Mn2Pd9Ag in P4/mmm by r2SCAN with spin–orbit coupling → magnetic anisotropy energy density -0.48 MJ/m³, magnetic anisotropy energy (MAE) -0.27 meV per magnetic atom
ScCo2Al in Fm-3m by r2SCAN with spin–orbit coupling → magnetic anisotropy energy density -0.52 MJ/m³, magnetic anisotropy energy (MAE) -0.086 meV per magnetic atom
AuYSrTe₂Se in #63 by r2SCAN+rVV10 → electric field gradient Vzz at Au -5.39 ×10²¹ V/m², gold electric field gradient (EFG) asymmetry parameter 0.71, unsigned quadrupole coupling constant (QCC) of Au 71.3 MHz, highest-frequency Au NQR line 38.6 MHz
PbCl2-type thorium disulphide by r2SCAN with spin–orbit coupling → Seebeck coefficient Sa of the undoped material at 600 K -199 μV/K, undoped b-axis Seebeck coefficient at 600 K 219 μV/K
1L-BiTeBr/1L-BiOBr by r2SCAN+rVV10 → interface dipole potential step 0.015 eV
double perovskite lanthanum zinc titanate, vanadium at the Zn position by r2SCAN with HSE06 band edges (remark: further charges may be stable) → 300 K emission peak width (FWHM) for capture of a CBM electron by the +3 charge state 0.60 eV
CrMnAl2 in P4mm by r²SCAN → mean-field transition temperature TMF 783 K, asymptotic Curie temperature -1690 K
pre-perovskite lead(II) titanate, Nb at the Ti position (Nb_Ti) by r2SCAN with HSE06 band edges (remark: further charges may be stable) → (0/+) charge transition level above the VBM 3.31 eV, (0/+) charge transition level below the CBM 0.21 eV
W7MoSe16 in P-6m2, Mo vacancy by HSE → (2-/-) charge transition level below the CBM 0.39 eV
CdGa4Sb4Se in R3m by r2SCAN+rVV10 → square root of the c-axis mean-square displacement (MSD) of Cd at 298 K 0.121 angstrom, rms displacement of Cd perpendicular to c at 298 K 0.144 angstrom, square root of the c-axis mean-square displacement (MSD) of Ga at 298 K 0.113 angstrom, rms displacement of Ga perpendicular to c at 298 K 0.113 angstrom, square root of the c-axis mean-square displacement (MSD) of Sb at 298 K 0.105 angstrom, rms displacement of Sb perpendicular to c at 298 K 0.106 angstrom
B1 baria, Na at the Ba position (Na_Ba) by r2SCAN with HSE06 band edges → reorganization energy for electron capture by the q = 0 defect 0.65 eV, average vibrational quantum for electron capture by a centre of charge 0 32 meV, lower limit on the Huang–Rhys factor for electron capture by a center of charge 0 20.4, classical ΔEb for nonradiative electron capture at charge 0 2.08 eV, luminescence band maximum for radiative capture of an electron by the defect with charge 0 2.32 eV
Ni2Au2Zn3 in C2/m, 197Au Mössbauer spectrum by r²SCAN → electric quadrupole splitting at the gold nucleus 0.92 mm/s, electric field gradient Vzz at Au 8.70 ×10²¹ V/m², gold electric field gradient (EFG) asymmetry parameter 0.01
In₅As₃S₃ in #25 by r2SCAN+rVV10 and r2SCAN → binding energy of the hole polaron 19 meV
Zn₂FeV in #139 by r2SCAN with spin–orbit coupling → magnetic anisotropy energy density 0.21 MJ/m³, magnetic anisotropy energy (MAE) 0.035 meV per magnetic atom, anisotropy field 2.6 T, magnetic hardness parameter 2.50, upper bound on (BH)_max 9 kJ/m³
Ba4MgIn3 in P4/mmm by r²SCAN → unsigned quadrupole coupling constant (QCC) of Mg 0.253 MHz, highest-frequency Mg NQR line 0.076 MHz
Sn₂AuBaGe in #107, Au-197 Moessbauer spectrometry by r²SCAN → electric quadrupole splitting at the gold nucleus -0.60 mm/s, electric field gradient Vzz at Au -5.70 ×10²¹ V/m², gold electric field gradient (EFG) asymmetry parameter 0.00
CrSrF₄ in #15 by r2SCAN with spin–orbit coupling → Cr orbital magnetic moment (spin quantization axis along b) -0.010 μB
Y3TcO7 in C2221 by r²SCAN → mean-field transition temperature TMF 94 K, asymptotic Curie temperature -78 K, width of the magnon spectrum 28 meV, speed of the fastest magnons 14 km s⁻¹
IrFe₃La₂Ge₄ in #115, Ir-193 Moessbauer spectrometry by r²SCAN → electric quadrupole splitting at the iridium nucleus -0.15 mm/s, electric field gradient Vzz at Ir -0.84 ×10²¹ V/m², iridium electric field gradient (EFG) asymmetry parameter 0.90
La₃N₂ in #164 by r2SCAN+rVV10 → stiffness matrix element C44 4.9 GPa, stiffness matrix element C14 -1.6 GPa
Mn₂WTi₃ in #123 by r²SCAN → Néel temperature 993 K, mean-field transition temperature TMF 1300 K, asymptotic Curie temperature 1140 K, width of the magnon spectrum 514 meV, speed of the fastest magnons 32 km s⁻¹, minimum spin-wave velocity 27 km s⁻¹
Ga₅Ca₃ in #63 by HSE06 with spin–orbit coupling → Seebeck coefficient Sa of the undoped material at 600 K 7 μV/K, undoped b-axis Seebeck coefficient at 300 K 3 μV/K, undoped b-axis Seebeck coefficient at 600 K 7 μV/K
Fe₅O₄F₈ in #65 by r2SCAN with spin–orbit coupling → magnetic anisotropy energy density 0.31 MJ/m³, magnetic anisotropy energy (MAE) 0.075 meV per magnetic atom, anisotropy field 3.2 T, magnetic hardness parameter 2.58, upper bound on (BH)_max 12 kJ/m³
IrTiBa₂O₆ in #225 by r²SCAN → Curie temperature (Tc) 218 K, mean-field transition temperature TMF 311 K, asymptotic Curie temperature 311 K, spin wave stiffness parameter Dsw 473 meV Å², exchange stiffness 1.5 pJ/m